Calculated properties

Calculations on a C atom (in C5H9N2, which has no bond to the surface; bonded to H and 2 N) of reacted 1,3-dimethylimidazol-2-ylidene (turned into C5H9N2 (with H from the slab, with no bond to the surface)) on OH- and H-passivated Si(100)-2×1 (one of each per dimer, OH lining one side of the row and H the other) (surface coverage 0.85 nm⁻²) with PBEsol ΔSCF on r²SCAN+rVV10 geometries (remark: not checked against measurements; other products may be lower; less sure, as electrons probably drifted into a level that the hole pulls down) yield a core-level C 1s binding-energy shift (relative to C bonded to 2 N in gaseous IMe) of 1.68 eV.

Calculations on a C atom (bonded to 3 H and O; one of 4 alike) of intact adsorbed Sn(OMe)4 on hydroxylated α-Al2O3(0001) (15.3 bridging OH/nm²) (surface coverage 0.73 nm⁻²) with r²SCAN ΔSCF on r²SCAN+rVV10 geometries (remark: not checked against measurements) yield a core-level C 1s binding-energy shift (relative to C bonded to 3 H and O in gaseous Sn(OMe)4) of -1.52 eV, an initial-state part of the C 1s shift (relative to C bonded to 3 H and O in gaseous Sn(OMe)4) of -0.61 eV and a final-state (screening) part of the C 1s shift (relative to C bonded to 3 H and O in gaseous Sn(OMe)4) of -0.91 eV.

With r²SCAN ΔSCF on r²SCAN+rVV10 geometries, we obtain for a C atom (bonded to H and 2 C) of intact adsorbed acetylacetone (enol) on (2×2)-O/Ru(0001) (0.25 ML, hcp hollow) (surface coverage 0.99 nm⁻²) (remark: not checked against measurements) a core-level C 1s binding-energy shift (relative to C bonded to H and 2 C in gaseous Hacac, after adding the adsorbate-free surface's work function) of -0.58 eV, an initial-state part of the C 1s shift (relative to C bonded to H and 2 C in gaseous Hacac, after adding the adsorbate-free surface's work function) of 1.52 eV and a final-state (screening) part of the C 1s shift (relative to C bonded to H and 2 C in gaseous Hacac, after adding the adsorbate-free surface's work function) of -2.10 eV.

With r²SCAN ΔSCF on r²SCAN+rVV10 geometries, we obtain for a C atom (in a molecule with no bond to the surface; bonded to 2 C; one of 2 alike) of intact adsorbed 3-hexyne on (101) face of alpha-cristobalite SiO2 carrying 4.9 hydroxyls per square nanometre as single silanols (surface coverage 0.61 nm⁻²) (remark: not checked against measurements) a core-level C 1s binding-energy shift (relative to C bonded to 2 C in gaseous hexyne) of 0.13 eV, an initial-state part of the C 1s shift (relative to C bonded to 2 C in gaseous hexyne) of 0.84 eV and a final-state (screening) part of the C 1s shift (relative to C bonded to 2 C in gaseous hexyne) of -0.71 eV.